Y3In (Pm-3m) by DFT (r2SCAN) -> Re ε_r at 633 nm wavelength -8.6, imaginary part of the dielectric function at 633 nm 13
La2NiIrB2N2 (P-4m2) by DFT (r2SCAN) -> Re ε_r at 633 nm wavelength 5.3, imaginary part of the dielectric function at 633 nm 9.5
ordered Sc2Ge0.5Si0.5N (P-6m2, #187) by DFT (r2SCAN) -> Re ε_r at 633 nm wavelength -0.14, imaginary part of the dielectric function at 633 nm 15
AuIrLaGe2 (P4/nmm, #129) by DFT (r2SCAN) -> Re ε_r at 633 nm wavelength -2.2, imaginary part of the dielectric function at 633 nm 12
AuPtSr2 (P4/mmm, #123) by DFT (r2SCAN) -> Re ε_r at 633 nm wavelength 0.53, imaginary part of the dielectric function at 633 nm 15
SnRhNiLaP (P4/nmm, #129) by DFT (r2SCAN) -> Re ε_r at 633 nm wavelength 0.22, imaginary part of the dielectric function at 633 nm 13
ZrTiAl4 (F-43m) by DFT (r2SCAN) -> Re ε_r at 633 nm wavelength 3.0, imaginary part of the dielectric function at 633 nm 26
Ir2RhMg6 (P-3m1, #164) by DFT (r2SCAN) -> Re ε_r at 633 nm wavelength -5.9, imaginary part of the dielectric function at 633 nm 18
Ni3Te4Se2 (C2/m) by DFT (r2SCAN) -> Re ε_r at 633 nm wavelength -9.2, imaginary part of the dielectric function at 633 nm 24
Al4Mo2Yb (I4/mmm, #139) by DFT (r2SCAN) -> Re ε_r at 633 nm wavelength 3.3, imaginary part of the dielectric function at 633 nm 18
ZrTi2Nb (Pmma) by DFT (r2SCAN) -> Re ε_r at 633 nm wavelength -6.2, imaginary part of the dielectric function at 633 nm 25
Ir3Rh2Mo3 (Immm, #71) by DFT (r2SCAN) -> Re ε_r at 633 nm wavelength -7.3, imaginary part of the dielectric function at 633 nm 49
AuRhSc2 (P4/mmm, #123) by DFT (r2SCAN) -> Re ε_r at 633 nm wavelength -4.1, imaginary part of the dielectric function at 633 nm 7.4
Ca2AgGa3 (Cm) by DFT (r2SCAN) -> Re ε_r at 633 nm wavelength -0.40, imaginary part of the dielectric function at 633 nm 23
Al5InSrBa4 (P-6m2, #187) by DFT (r2SCAN) -> Re ε_r at 633 nm wavelength -0.40, imaginary part of the dielectric function at 633 nm 17
Au2PtLa2 (C2/m, #12) by DFT (r2SCAN) -> Re ε_r at 633 nm wavelength -2.0, imaginary part of the dielectric function at 633 nm 11
Al2Rh3Ti (P4/mmm, #123) by DFT (r2SCAN) -> Re ε_r at 633 nm wavelength 4.2, imaginary part of the dielectric function at 633 nm 14
MgAg8Ga2 (C2/m) by DFT (r2SCAN) -> Re ε_r at 633 nm wavelength -17, imaginary part of the dielectric function at 633 nm 13
Ga4PdRuSc2 (Amm2, #38) by DFT (r2SCAN) -> Re ε_r at 633 nm wavelength -0.94, imaginary part of the dielectric function at 633 nm 16
Ru2MgY2 (P4/mbm, #127) by DFT (r2SCAN) -> Re ε_r at 633 nm wavelength 2.4, imaginary part of the dielectric function at 633 nm 28
Ga3Zn3Pd2Rh (P-62m, #189) by DFT (r2SCAN) -> Re ε_r at 633 nm wavelength -4.2, imaginary part of the dielectric function at 633 nm 16
Sc3P (Pnma, #62) by DFT (r2SCAN) -> Re ε_r at 633 nm wavelength -1.2, imaginary part of the dielectric function at 633 nm 15
AuAgCu2 (Cm, #8) by DFT (r2SCAN) -> Re ε_r at 633 nm wavelength -11, imaginary part of the dielectric function at 633 nm 6.7
ordered NiSb0.75As0.25 (P-6m2, #187) by DFT (r2SCAN) -> Re ε_r at 633 nm wavelength -8.7, imaginary part of the dielectric function at 633 nm 15